With r²SCAN, we obtain for Ti8PdZn3 [P4/mmm, No. 123] an Im ε_inter at ħω = 0.5 eV of 39, an Im ε_inter at ħω = 0.75 eV of 22, an Im ε_inter at ħω = 1 eV of 32, an Im ε_inter at ħω = 1.25 eV of 32, an Im ε_inter at ħω = 1.5 eV of 31 and an Im ε_inter at ħω = 2 eV of 28.